| Formula | Symmetry | System | Method | Remark | Result |
|---|---|---|---|---|---|
| surface-hydroxylated m-HfO2(001) (7.6 OH_br/nm²) | - | N atom (in C12H29N3Ta; bonded to C and Ta) of the adsorbed product of the step O-H* + Ta(NtBu)(NEt2)3 → O-Ta(NtBu)(NEt2)2* + HNEt2, coverage 0.95 per nm² | HSE06 ΔSCF on r2SCAN+rVV10 geometries | not checked against measurements; the product may have lower forms | core-level N 1s binding-energy shift (relative to N bonded to C and Ta in gaseous Ta(NtBu)(NEt2)3) -0.14 eV |
| the reaction Mo((CH3)3CN)2Cl2* → Mo((CH3)3CN)2Cl* + Cl* on Mo(110) precovered with 6.8 Cl per nm² | - | 1.75 nm² cell | optB88-vdW//rev-vdW-DF2 | the same calculation in rev-vdW-DF2 missed its lab check on clean surfaces' barriers; an earlier saddle may be higher | transition-state energy referenced to the vapour-phase reactant -1.74 eV |
| titanium dioxide | I4_1/amd | anatase structure, in tension along [100], other stresses relaxed | r²SCAN | - | tensile modulus at low strain 244 GPa |
| alpha-alumina | R-3c | C–Ga complex (CAl–GaAl), charge +3, C1 symmetry, local vibrational mode: the highest of 3 | r²SCAN | its lab check passed, but had no case like this | harmonic vibrational wavenumber 1412 cm-1; harmonic frequency with ¹³C substituted for ¹²C at the defect C atom 1371 cm-1; harmonic wavenumber after ¹⁶O → ¹⁸O isotopic substitution of one oxygen atom 1.29 Å from the defect's carbon 1401 cm-1 |
| an O vacancy with added F near the interface of HfO2 on Si(001) | - | 1.1 Å into the amorphous HfO2 from interface 1, the upper (001) face of Si against HfO2 | r²SCAN | one site in one model; not checked against measurements | defect passivation energy with chemical potentials set by F2 molecules (Fermi energy at Si midgap, negative if exothermic) -4.74 eV; passivation energy with HF, releasing 1/2 H2 (negative if exothermic, Fermi level at Si midgap) -1.93 eV |
| surface-hydroxylated m-ZrO2(-111) (4.5 OH_br/nm²) | - | C atom (bonded to 2 H, C and Al; C-C 1.53 Å, C-Al 2.01 Å) of intact adsorbed AlEt3, coverage 0.75 per nm² | PBEsol ΔSCF on r2SCAN+rVV10 geometries | its lab check passed, but had no case like this; a bond of the surface opens | EB(C 1s) (adsorbate-free surface E_vac = 0, calibrated to one experimental line) 287.82 eV |
| InAl3P4 | P-43m | interstitial Ta atom (Ta_i), an ordered alloy, in the growth that favours it most, with chemical potentials relative to the elements of -1.29 eV for Ta | r2SCAN with HSE06 band edges | a lower state may be missing; an unsure finite-size correction; not checked against measurements | formation energy E_f of the defect with charge +4 for a Fermi level at the top of the valence band 2.02 eV; formation energy E_f of the defect with charge +3 for a Fermi level at the top of the valence band 2.38 eV |
| amorphous ternary oxide containing gallium and zinc in a mole ratio of 1 to 5 | - | O atom (bonded to 4 Zn; 3.79 Å from the defect) at interstitial H (charge -1; as a hydroxyl; nearest metals Zn at 2.3 Å, Zn at 2.3 Å, Zn at 2.4 Å, Zn at 2.4 Å and Zn at 2.5 Å) | HSE06 on r2SCAN geometries | such values missed their lab check; a learned potential made the glass; it may ionize in a larger cell; metals trap two of the electrons, and in HSE06 such forms are almost never as stable as charge +1; includes a lasting rearrangement of the glass | ¹⁷O C_Q 1.52 MHz |
| gallium arsenide | - | W substituting for Ga (WGa), neutral, 1 unpaired electron | HSE06 (partly with r2SCAN force constants) + T-matrix and Boltzmann transport | the same calculation in r2SCAN missed its lab check; leaves out scattering by the defect's spin or reorientation; from a small supercell, whose images affect the defect strongly; the force constants are rough | number density of defects degrading the 300 K lattice thermal conductivity by 10% 1.3e+19 cm⁻³; number density of defects degrading the 300 K lattice thermal conductivity by 50% 1.8e+20 cm⁻³ |
| gaseous InF2Br | - | name: bromodifluoroindium | G0W0@ωB97X-D3(BJ)//ωB97X-D3(BJ) | not checked against measurements | binding energy of occupied level 8 counted down from the HOMO, degenerate levels counted once 26.6 eV; binding energy of occupied level 9 counted down from the HOMO, degenerate levels counted once 26.7 eV; binding energy of occupied level 10 counted down from the HOMO, degenerate levels counted once 26.9 eV; binding energy of occupied level 11 counted down from the HOMO, degenerate levels counted once 35.4 eV |
| amorphous SiO2 with 1.4 free OH per nm² | - | etch step (*O)SiF3 + HF(g) + H2O(g) → *OH + H2O(g) + SiF4(g) (HF breaking the last Si-O back bond, with H2O as the proton's relay; once the site has reacted with 2 HF), at the Si that starts bonded to F at 1.56, F at 1.57, F at 1.58 and O at 1.59 Å, whose 1.59 Å bond breaks, 1.45 nm² cell | rev-vdW-DF2//r2SCAN+rVV10 | r2SCAN+rVV10 missed its lab check on barriers; a higher saddle may lie on the way; one patch of a glass that a learned potential made; one site of one small amorphous model; the barrier may be largely the molecule's release from another site; the saddle covers only a later part of the step; the surface is metastable, as it has a lower form | activation barrier relative to the adsorbed reactants 1.27 eV; effective activation energy Ea,eff (largest rise from any state to any subsequent state, desorption included) 1.82 eV |
| Ga2O3(010) (β phase) with a hydroxylated surface of 5.8 terminal and 5.8 bridging OH per square nanometre | - | etch step *Ga + *OH + HF(g) + H2O(g) → *Ga-F + H2O(g) + H2O(g) (HF turning OH into H2O, with H2O as the proton's relay), 1.37 nm² cell | rev-vdW-DF2//r2SCAN+rVV10 | not checked against measurements | ΔE_ads of the co-adsorbed reactant pair (negative if favorable) -1.25 eV; E_rxn (non-interacting products minus non-interacting reactants) 0.13 eV; energy of the separated products relative to the separated reactants for the best site found -0.38 eV; energy change on forming the adsorbed products from the separated reactants -1.66 eV |
| mono-H-terminated Ge(110), one H per top-layer Ge | - | etch step (*Ge)(*GeH)GeI2 + I(g) → (*Ge)GeI3 + *GeH• (I• breaking the Ge-Ge chain bond; once the site has reacted with 1 HI), 1.36 nm² cell | HSE06-D3(BJ)//r2SCAN+rVV10 | not checked against measurements; other bonds change too; without the halogen atom's spin-orbit coupling | energy of the product relative to the separated reactants -1.48 eV |
| an NbOI2-type monolayer of NbOClBr (Cl above, Br below) | - | relaxed from a polar start | PBEsol | not checked against measurements | repeat distance along the metal-oxygen chains 3.866 Å; lattice constant along the halide-bridged axis 6.815 Å; thickness from atomic positions (z_max − z_min) 4.01 Å; metal dimerisation, long minus short metal-metal distance across the halogen bridges 0.886 Å; 2D in-plane polarization Pin 134 pC/m; change in electrostatic potential from the vacuum below to the vacuum above -0.438 V |
| bare tetragonal SrTiO3(001), TiO2-ended | - | ordered monolayer of the sulfonic acid C6H6O3S (R-SO3H → RSO3* + H*, R = phenyl, H* on a surface anion), 2.2 molecules per nm², 2 per cell | BEEF-vdW on rev-vdW-DF2 geometries | this kind of calculation missed its lab check; such changes were mostly too negative | WF shift vs. uncoated substrate (flat-band vacuum-level step) 0.61 eV |
| 2L GaSe in the parallel AbbA BccB structure | - | under a vertical pressure of 1 GPa, sites lettered from the bottom, anions in capitals | HSE06 on r2SCAN+rVV10 geometries | not checked against measurements | calculated Eg 2.4 eV |
| wurtzite GaN | P63mc | Ca on Ga's site next to P on N's site, net spin 0 μB at charge +3 and 1 μB at charge +2, in a metastable form at charge +3 | DD-r2SCAN | it has rearranged away from the named sites; one charge is never the lowest (negative U); the same atoms are lower as another defect; such values missed their lab check | emission linewidth at 0 K for electron capture by the +3 charge state 0.39 eV |
| monolayer MoS2 containing O_S substitutional defects at 2.9 nm⁻² | - | recoil ejection of Mo from the surface, kick along the outward normal to the Mo atom, which has 4 Mo-S and 2 Mo-O bonds to the surface and lies 1.66 Å below the highest atom, 1.40 nm² cell at 0 K | RPBE on r2SCAN geometries | not checked against measurements | E_removal (neutral Mo to infinite separation, unrelaxed) 13.14 eV |
| zinc-blende SiGe | F-43m | Fe on Si's site, an ordered alloy, charge -2, spin 2, about Td symmetry, nucleus: Ge with 4 Si at 2.39 to 2.40 Å, 6.06 Å from the atom with the most spin, mean of 12 alike | DD-PBE0 on HSE06 geometries | - | Voronoi atomic spin population ρ 0.017 electrons |
| amorphous ternary oxide containing indium and gallium in a mole ratio of 3 to 1 | - | In atom (bonded to 4 O; 3.26 Å from the defect) at an O vacancy holding two H (charge +2; as one H on metal and a hydroxyl; the missing O was bonded to 2 In and 2 Ga; nearest metals Ga at 1.8 Å, In at 2.4 Å, Ga at 2.4 Å, In at 2.4 Å and Ga at 3.4 Å) | r²SCAN | not checked against measurements; a learned potential made the glass; without the cell's charged background, about 0.2 eV higher per unit of positive charge; with the core hole its sign may differ | initial-state indium 1s core-electron binding energy minus its mean value in the film without defects 0.41 eV; initial-state contribution to the In 1s binding energy shift, referenced to the same atom with no defect present 0.16 eV |
| near-interface Si-O bond in amorphous SiO2/β-Ga2O3(-201) | - | 1.7 Å into the amorphous SiO2 from interface 1, total charge 0, reaction: Si-O + HF → Si-F + H-O | r2SCAN+rVV10 | one path at one site in one model; the bonds that change differ from those named; an end point may not be fully relaxed; the top is that of the reactants' approach, before the bond breaks; not checked against measurements | transition-state energy relative to the isolated neutral site and gas-phase HF 0.54 eV |
| cleavage of the Ti–O bond by H3PO4 in water for the Ti(OH)3-OTi(OH)3 cluster model of TiO2 | - | 1 further explicit water, etchant at 1 mol/L, a path on which the metal first binds the new group | ωB97M-V/SMD//B3LYP-D4 | this method missed its lab check; includes the metal's uptake of water; the metal may hold too few waters; forms with a further bridge, which can be much lower, were left out | G(INT3) − G(separated reactants) at 25 °C with the bond intact and a new non-water group bound to the metal -14.4 kJ/mol; ΔG(separated reactants → product complex) at 25 °C 4.0 kJ/mol |
| isolated C adatom on single-layer MoSe2 | - | - | rev-vdW-DF2 | not checked against measurements; the adatom is metastable, as it's lower once it enters or rearranges the surface | adsorption energy referenced to the isolated gas-phase atom (negative if bound) -4.229 eV |
| titanium disilicide | Fddd | freestanding 0.87 nm thick membrane with (111) surface orientation, made, with a the shortest axis and c the longest, 14 atomic layers, both faces Si-terminated and cut 0.28 Å above the next Si layer, with 4.4 H atoms/nm² adsorbed in an ordered layer on the top face, 300 K, current along [10-1] | PBEsol on rescaled r2SCAN geometries | not checked against measurements; for the clean film: partly reconstructed from the ideal cut | G_bal/G_bal,clean along the same crystal direction 0.829 |
| amorphous In-Ga-Zn-O (In:Ga:Zn = 5:1:3) | - | O atom (bonded to 2 In and 1 Ga; 3.21 Å from the defect) at an O vacancy (charge 0; the missing O was bonded to 2 In, 1 Ga and 1 Zn; nearest metals In at 1.7 Å, In at 1.9 Å, Zn at 2.6 Å, Ga at 3.2 Å and Ga at 3.3 Å) | LAK on r2SCAN geometries | such values missed their lab check; a learned potential made the glass | ¹⁷O C_Q -2.98 MHz |
| aqueous conversion of [Fe(C6H5O7)(OH)(H2O)2]²⁻ (octahedral, quintet, ligand bound by 1 alcohol OH and 2 carboxyl O, protonated at coordinated alcohol O) to [Fe(C6H5O7)(OH)(H2O)3]²⁻ (octahedral, quintet, ligand bound by 1 alcohol OH and 1 carboxyl O, protonated at coordinated alcohol O) | - | balanced by liquid water; ligand, in any protonation state: citrate | LC-ωPBE-D3(BJ)/SMD//B3LYP-D4 with no outer waters | not checked against measurements | standard Gibbs energy change (ΔG°, 25 °C) 34.2 kJ/mol |
| zinc oxide | - | Pd substituting for Zn (PdZn), charge +1, spin 3/2, about C3v symmetry, nucleus: Zn with 4 O at 1.96 to 2.01 Å, 3.29 Å from the atom with the most spin, mean of 3 alike | PBEsol on HSE06 geometries | the isotropic part lacks core polarization | a_iso(⁶⁷Zn) -1.09 MHz; b(⁶⁷Zn) (hyperfine convention A∥ = a + 2b) -0.37 MHz |
| BAs (F-43m) at 3.12% Zn occupancy of the B site (1.1×10²¹ Zn atoms per cm³) | - | periodic array of neutral dopants, at the undoped r2SCAN lattice, no spin-orbit coupling | r²SCAN | not checked against measurements | rms hole–impurity matrix element times supercell volume at momentum transfer 0.66 Å⁻¹, 0.48 eV from the band edge 110 eV Å³ |
| HfZrO4 | Pc | Ta on Hf's site next to interstitial O, polar orthorhombic phase, Hf and Zr in alternate (001) planes, charge -2, spin 1/2, about C1 symmetry, nucleus: Ta with 8 O at 2.00 to 2.65 Å, part of the defect and with the most spin | r2SCAN on HSE06 geometries | transition-metal guests' couplings missed their lab check; the orbital term is left out, and may be large; the isotropic part lacks core polarization; in a test radical the isotropic part was over 25% off the all-electron value | axial component b of the ¹⁸¹Ta hyperfine tensor (A∥ = A_iso + 2b) 45.6 MHz |
| gaseous Mo(NH2)4 | - | name: tetraamidomolybdenum | binary-encounter-Bethe (BEB) theory on G0W0 levels//ωB97X-D3(BJ) | not checked against measurements | electron-impact ionisation rate coefficient for Maxwellian electrons at kT = 2 eV 2e-15 m³/s; electron-impact ionisation rate coefficient for Maxwellian electrons at kT = 3 eV 9.4e-15 m³/s; electron-impact ionisation rate coefficient for Maxwellian electrons at kT = 5 eV 4.1e-14 m³/s; electron-impact ionisation rate coefficient for Maxwellian electrons at kT = 10 eV 1.6e-13 m³/s |
| the gas-phase dissociative electron attachment e⁻ + Pt(OH)(dmap) → Pt(dmap) + OH⁻ | - | dmap: 1-dimethylamino-2-propoxo | PBE0-D3(BJ)//ωB97X-D3(BJ) | not checked against measurements | reaction threshold energy from thermochemistry at 0 K 2.39 eV |
| substitutional Co on the Pd site in a freestanding pentagonal PdS2 monolayer | - | - | rev-vdW-DF2 | its spin or shape changed in this method; such values missed their lab check | (+/0) defect level above the top of the valence band -0.36 eV; (+/0) defect level below the bottom of the conduction band 1.66 eV; vacuum-referenced (+1/0) charge transition level -6.14 eV |